First-principles data

Task: estimate the PBEsol on r2SCAN+rVV10 geometries result for anatase TiO$_{2}$:Lu,H (1 Lu replacing Ti, 1 interstitial H, 8-formula-unit cell) (lowest arrangement found, stress-free, space group Cm, the ideal anatase cell's axes a ≤ b) (remark: this method missed its lab check).
Answer: optical permittivity along a 5.96, optical permittivity along b 6.26 and optical permittivity along c 5.67

Task: estimate the transition-state theory on optB88-vdW//r2SCAN+rVV10 result for tetrakis(dimethylamido)hafnium adsorbed on a full inhibitor layer of hexamethyldisilazane (bound by SiMe3(NHSiMe3) → Si2C6H18N* + ½ H2; 2.0 per nm²) on clean tungsten (110) surface (1.48 nm² cell, gas at 10 Pa) (remark: not checked against measurements; with estimated vibrations).
Answer: log10 of the equilibrium fractional coverage by the intact molecule, ignoring reactions (250 °C) -8.5

Task: estimate the RPBE on r2SCAN geometries result for titanium diffusing by the vacancy mechanism in TaN (tantalum nitride) (No. 187) (on Ta's site, paired with a vacancy of Ta) (remark: the same calculation in r2SCAN missed its lab check; a lower path may be missing).
Answer: activation energy of diffusion at a fixed vacancy concentration 3.39 eV

Q: What does r2SCAN+rVV10 give for polar orthorhombic ZrO$_{2}$ (space group 29) with cation-site Sm at 6.25% and compensating O vacancies on 1.56% of the O sublattice (stress-free, one quasi-random Zr30Sm2O63 cell, uniform polarization reversal through the tetragonal structure) (remark: not checked against measurements)?
A: The switching barrier is 36.0 meV per formula unit, the energy of the reversed state relative to the start, with the dopants left in place is 24.3 meV per formula unit and the spontaneous polarization (half the charge switched along c) is 47.3 μC/cm².

Task: estimate the r2SCAN-D4//PBE0-D3(BJ) result for the gas-phase reaction Ga(OtBu) → Ga(OH) + Me2C=CH2 (remark: not checked against measurements).
Answer: reaction enthalpy at 298 K 63.5 kJ/mol

Task: estimate the DFT (LDA) result for w-GaN with 12.5% Hf and 4.17% compensating vacancies on the cation sublattice (stress-free, one quasi-random Ga40Hf6N48 cell, single domain) (remark: not checked against measurements).
Answer: piezoelectric constant e33 1.39 C/m², piezoelectric constant e31 -0.42 C/m², piezoelectric constant e15 -0.27 C/m² and piezoelectric constant e31,f of a clamped film -0.93 C/m²

Task: estimate the r2SCAN ΔSCF on r2SCAN+rVV10 geometries result for a surface Hf atom (bonded to 7 O, and to O of the adsorbate; 1.8 Å below the adsorbate-free surface's top heavy atom) beside adsorbed atomic O on hydroxylated monoclinic HfO2(-111), with 2.3 terminal OH and 2.3 bridging OH per nm² (coverage 0.76 per nm²) (remark: its lab check passed, but had no case like this; its calibration, in a metal, may not carry over; less sure for a transition metal in a compound).
Answer: core-level Hf 4f7/2 binding energy (from the vacuum level of the adsorbate-free surface, calibrated to one measured line) 21.47 eV

Q: What does DFT-r2SCAN give for interstitial silicon (Si$_{i}$) in PdSi (palladium monosilicide) (No. 62) (remark: this method missed its lab check on diffusion in compounds; its lowest form is Si on Pd's site plus Pd interstitial)?
A: The migration barrier (along b) is 0.83 eV, the activation energy of diffusion, formation plus migration (along b, stoichiometric crystal at 300 °C) is 3.31 eV, the migration barrier counted from the lowest metastable state on its path (along b) is 0.16 eV, the migration barrier (along c) is 0.83 eV, the activation energy of diffusion, formation plus migration (along c, stoichiometric crystal at 300 °C) is 3.31 eV and the migration barrier counted from the lowest metastable state on its path (along c) is 0.16 eV.

Q: What does DFT-HSE06 give for interstitial H near Si$_{3}$N$_{4}$ on polar Al$_{0.25}$Ga$_{0.75}$N faces (5.8 Å into the Al0.25Ga0.75N from interface 2, the N face, (000-1), of Al0.25Ga0.75N against Si3N4, bonded to 1 N at charge +1, bonded to 3 Al at charge -1, Fermi level at the VBM of Al0.25Ga0.75N, against H2 molecules) (remark: one site in one model; the H stays a proton, with its electrons on the stack's own atoms; not checked against measurements)?
A: The formation energy (charge 0) is 2.90 eV.

Q: What does DFT-r2SCAN give for an O atom (neighbours Zn at 1.98 Å (which has 4 O), Ga at 2.04 Å (5 O), In at 2.20 Å (5 O), Zn at 2.20 Å (5 O); 2.57 Å from the defect) at interstitial H (charge -1; as H on metal; nearest metals Zn at 1.8 Å, In at 1.8 Å, Ga at 2.6 Å, Zn at 2.9 Å and Zn at 3.0 Å) in non-crystalline In–Ga–Zn oxide with [In]:[Ga]:[Zn] = 1:3:2 (remark: such values missed their lab check; a learned potential made the glass; usually not the lowest form at this charge)?
A: The quadrupole coupling C_Q of ¹⁷O is -2.18 MHz and the field-gradient asymmetry η is 0.79.

Q: What does ωB97M-V//ωB97X-D3(BJ) give for the gas-phase dissociation SbH2(tBu) → SbH2 + tBu (remark: not checked against measurements)?
A: The bond dissociation energy at 0 K is 2.04 eV.

Q: What does scalar-relativistic r2SCAN give for the Ge–Mo pair (neutral atoms, isolated) (lowest electronic state found, positive if the Mo end is positive)?
A: The dipole moment (0.3 Å apart) is -1.80 D, the dipole moment (0.35 Å apart) is -1.25 D, the dipole moment (0.4 Å apart) is 1.58 D, the dipole moment (0.45 Å apart) is -0.45 D, the dipole moment (0.5 Å apart) is 5.13 D and the dipole moment (0.6 Å apart) is 3.79 D.

Task: estimate the r2SCAN-D4//ωB97X-D3(BJ) result for the gas-phase EI fragmentation YI$_{2}$ + e⁻ → [YI]⁺ + I + 2e⁻ (remark: not checked against measurements; includes a large, rough spin-orbit shift).
Answer: thermochemical threshold energy at 0 K 9.99 eV

Task: estimate the HISS result for oxygen vacancy with incorporated sulfur near the interface of amorphous SiO$_{2}$ on amorphous InGaZnO$_{4}$, model 2 (6.6 Å into the amorphous InGaZnO4 from interface 1) (remark: one site in one model; a metastable level in HSE06; the same calculation in HSE06 missed its lab check).
Answer: transition level above valence band of amorphous InGaZnO4 (+1/0) 1.05 eV

Q: What does RPBE-D3(0) on r2SCAN+rVV10 geometries give for one HF molecule on free-standing monolayer 1H-WSe2 with two Se vacancies, one in each face and as close as they can be (remark: r2SCAN+rVV10 missed its lab check on the few such cases measured; one such state, which may not be the lowest)?
A: The energy relative to the free gas (dissociated and chemisorbed) is -0.24 eV.

Task: estimate the r2SCAN with HSE06 band edges result for a selenium substitutional (Se$_{Ge}$) in diamond-cubic germanium (remark: a further charge may be stable; this method missed its lab check).
Answer: lowest stable charge 0.00 e

Q: What does RPBE//rev-vdW-DF2 give for the reaction CoCp(CO)2(g) + 2 Al(C2H5)3(g) → CoAl(s) + Al(C2H5)2Cp(g) + 2 C2H4(g) + 2 C2H6(g) + 2 CO(g) (remark: this method missed its lab check, putting depositions too far uphill)?
A: The electronic reaction energy is 0.19 eV, the reaction free energy with each gas at 1 bar (200 °C) is -2.40 eV, the reaction free energy with each gas at 1 bar (300 °C) is -2.90 eV and the reaction free energy with each gas at 1 bar (400 °C) is -3.39 eV.

Q: What does DFT-r2SCAN give for an extra Mg atom in amorphous SiBCN with 8% H (Fermi level at mid-gap) (remark: not checked against measurements; the glass is a bond-switching model; no lower charge was tried; the guest binds to a flaw of the glass in some cells)?
A: The most stable charge state is 0.00 e.

Q: What does RPBE on rescaled rev-vdW-DF2 geometries give for Mg_Ir in IrSi(011) (Si-terminated, site depth 0.8 Å) (axes b < a < c, Mg relaxes off the site) (remark: the same calculation in rev-vdW-DF2 missed its lab check on pure metals)?
A: The substitution energy (Mg taken from solid Mg, Ir returned to solid Ir) is 0.36 eV and the segregation energy (from the like site 3.5 Å deep, negative if this site is favored) is -0.26 eV.

Q: What does RPBE give for the CsCl-type RhAl(110) / 4 atomic planes of bcc Ta(110) / CsCl-type RhAl(110) junction (listed from the bottom up, matched at 4:6:4 surface cells, strained by up to 2.7%, each crystal's close-packed rows turned from the last one's by 16° then 16°) (remark: the same calculation in r2SCAN missed its lab check; an idealized interface)?
A: The work of adhesion (between the Ta and the upper RhAl) is 3.42 J/m².

Q: What does transition-state theory on optB88-vdW//r2SCAN+rVV10 give for MoO2Cl2 adsorbed on a full inhibitor layer of butylphosphonic acid (bound by BuPO3H2 + OH* → PC4H10O3* + H2O; 0.7 per nm²) on model SiOCH: methylated a-SiO$_{2}$, 2.8 Si-CH$_{3}$ nm⁻², 1.4 OH nm⁻² (1.45 nm² cell, gas at 10 Pa) (remark: not checked against measurements; one patch of a glass that a learned potential made; the slab may have a lower form; with estimated vibrations)?
A: The log10 of the equilibrium fractional coverage by the intact molecule, ignoring reactions (400 °C) is -6.9.

Q: What does CCSD(T)//PBE0-D3(BJ) give for the gas-phase reaction Ga(CF3)Cl2 → GaCl2 + CF3 (remark: not checked against measurements)?
A: The bond dissociation enthalpy at 298 K is 282.8 kJ/mol.

Q: What does DFT-PBEsol give for planar-constrained hexagonal h-AlN with 25% of the cations replaced by Mg and 12.5% by Ta (clamped to the wurtzite phase's (0001) plane at +1% biaxial strain, one quasi-random Al30Mg12Ta6N48 cell) (remark: not checked against measurements)?
A: The energy relative to the wurtzite film is 133.8 meV per formula unit.

Q: What does DFT-HSE06 give for the phosphorus vacancy (V$_{P}$) in zinc-blende indium phosphide (No. 216) (charge +2, spin 1/2, about C3v symmetry, nucleus: P with 4 In at 2.55 to 2.56 Å, 6.27 Å from the atom with the most spin, mean of 6 alike) (remark: this charge is never the stable one)?
A: The net spin on the atom (in its Voronoi cell) is 0.004 electrons, the net s spin on the atom (in its PAW sphere) is 0.001 electrons and the net p spin on the atom (in its PAW sphere) is 0.001 electrons.

Q: What does PBE0-D3(BJ) on r2SCAN+rVV10 geometries give for one CH4 molecule in amorphous hydrogenated silicon with 10 at.% hydrogen content (simulated as H$_{12}$Si$_{108}$) (at one cell's bottleneck, centred 1 Å from the nearest atom of the undisturbed glass, closest contact H to Si 2.10 Å) (remark: not checked against measurements; a learned potential made the glass; bonds of the glass change; what the saddle joins is unconfirmed; the barrier is only a lower bound for its path; one of the path's saddles is unconfirmed, so the barrier may be too low; a lower path may be missing)?
A: The barrier to permeation (highest point of the easiest path through the glass, relative to the free gas) is 4.68 eV and the barrier to diffusion (highest point of the easiest path through the glass, relative to the lowest site) is 5.04 eV.

Task: estimate the r2SCAN+rVV10 result for a shorted capacitor of polar (Pca21) Hf0.5Zr0.5O2 (111) between Ru(0001) electrodes (6 cation planes thick, ordered alloy, hcp Ru strained to fit the film, abrupt single-domain model, polarization counted from cubic fluorite, polarized from bottom to top, with one O vacancy just under cation plane 2 from the bottom (by its place in the cubic fluorite), on a site that is fourfold in the bulk, one per 45 Å², neutral cell, planes counted from the interface that the polarization points away from) (remark: not checked against measurements).
Answer: density of states at the Fermi level in cation plane 1 0.086 per eV per cation, density of states at the Fermi level in cation plane 2 0.0095 per eV per cation, density of states at the Fermi level in cation plane 3 0.00048 per eV per cation, density of states at the Fermi level in cation plane 4 0.00041 per eV per cation, density of states at the Fermi level in cation plane 5 0.0073 per eV per cation and density of states at the Fermi level in cation plane 6 0.13 per eV per cation

Q: What does HSE06 (partly with r2SCAN force constants) + T-matrix and Boltzmann transport give for silicon substituting for aluminum (Si$_{Al}$) in zinc-blende aluminum antimonide (charge +1, no free-carrier scattering) (remark: the same calculation in r2SCAN missed its lab check on dopants that give free carriers; the defect's scattering is probably a little low)?
A: The lattice thermal conductivity at 300 K (1e17 defects/cm³) is 68.6 W/(m K), the lattice thermal conductivity at 300 K (1e18 defects/cm³) is 68.3 W/(m K), the lattice thermal conductivity at 300 K (1e19 defects/cm³) is 65.6 W/(m K), the lattice thermal conductivity at 300 K (1e20 defects/cm³) is 51.0 W/(m K) and the lattice thermal conductivity at 300 K (1e21 defects/cm³) is 27.2 W/(m K).

Q: What does r2SCAN-D4//ωB97X-D3(BJ) give for the gas-phase ligand exchange via proton transfer TiF$_{4}$ + HN(CH$_{3}$)$_{2}$ → Ti(N(CH$_{3}$)$_{2}$)F$_{3}$ + HF (remark: the same calculation in ωB97M-V missed its lab check on activation energies; the saddle lies below the separated products)?
A: The activation enthalpy at 298 K (from separated reactants, singlet path) is 52.0 kJ/mol.

Q: What does harmonic transition-state theory on r2SCAN+rVV10//rev-vdW-DF2 give for the reaction CHCCHCHC* → CCHCHC* + CH* on Mo/Si-terminated tetragonal MoSi2(110) (remark: the same calculation in rev-vdW-DF2 missed its lab check on barriers)?
A: The log10 of the forward rate constant in s⁻¹ (200 °C) is -0.9, the log10 of the forward rate constant in s⁻¹ (300 °C) is 1.6, the log10 of the forward rate constant in s⁻¹ (400 °C) is 3.4 and the log10 of the backward rate constant in s⁻¹ (300 °C, per site at unit coverages) is -6.4.

Q: What does r2SCAN on HSE06 geometries give for interstitial H next to interstitial O in InGaZnO4 (P2/m) (Ga and Zn ordered in rows, charge 0, spin 1/2, about C1 symmetry, nucleus: Ga with 4 O at 1.82 to 1.86 Å, 1.82 Å from the atom with the most spin) (remark: this charge is never the stable one)?
A: The quadrupole coupling eQVzz/h of ⁶⁹Ga is -14.2 MHz and the net spin on the atom (in its Voronoi cell) is -0.005 electrons.

Q: What does optB88-vdW//r2SCAN+rVV10 give for an inhibitor layer of aniline (bound by aniline → C6H6N* + ½ H2) on clean copper (111) surface (1.48 nm² cell) (remark: r2SCAN+rVV10 missed its lab check on layers' densities and losses; the full layer is unfavourable at 200 °C and 100 Pa)?
A: The reaction energy per added molecule (from 4.7 to 5.4 per nm²) is 0.15 eV and the reaction energy per added molecule (from 5.4 to 6.1 per nm²) is 4.80 eV.

Task: estimate the DFT-r2SCAN result for RuAl (ruthenium aluminide) (No. 221) (in shear on (001) along [100], other stresses relaxed) (remark: past the first instability in r2SCAN).
Answer: true shear stress (at 17.5% shear strain) 19.7 GPa, true shear stress (at 21% shear strain) 21.8 GPa, true shear stress (at 24.5% shear strain) 23.4 GPa, true shear stress (at 28% shear strain) 23.7 GPa and true shear stress (at 31.5% shear strain) 23.1 GPa